With PBEsol, we obtain for the band of the bend of OH bonded to Hf and Si (one mode per cell) at the reacting site after the step O-SiMe3* + HfCl4 → O-HfCl3* + SiMe3Cl (earlier: SiMe3(NMe2) binds at O-H and loses NMe2 as HNMe2) on alpha-cristobalite SiO2 (101) surface carrying 4.9 × 10¹⁴ single silanols/cm² (lateral cell size 1.6 nm²) (remark: not checked against measurements; the product may have lower forms; rough, from few k-points) an IR intensity per cell summed over both in-plane directions of 120 km/mol.

With r2SCAN+rVV10, we obtain for the band of the antisymmetric B-H stretch of BH3 bonded to Si (2 modes per cell) at the reacting site after the step B2H6(g) → BH3* + BH3(g) (at an adatom and the nearest rest atom (bare Si and bare Si)) on clean silicon (111)-2×2 with adatoms (lateral cell size 1.5 nm²) (remark: not checked against measurements; the product may have lower forms) a per-cell infrared absorption intensity for light polarized normal to the surface of 0.0 km/mol.